Calculated properties

| formula | space group | system | functional | result |
|---|---|---|---|---|
| KTlBa$_{2}$Br$_{6}$ | R3, no. 146 | - | DFT-r2SCAN | lowest optical phonon at the zone centre (negative if imaginary) 33.42 cm⁻¹; mean electronic relative permittivity 2.833; long-wavelength refractive index (mean over directions) 1.683; birefringence (extraordinary less ordinary index) -0.021 |
| hexagonal graphite (C) | - | +2.4% shear strain between [11-20] and [0001] | GFN1-xTB (tight binding) | lowest optical phonon at the zone centre (negative if imaginary) 22.08 cm⁻¹ |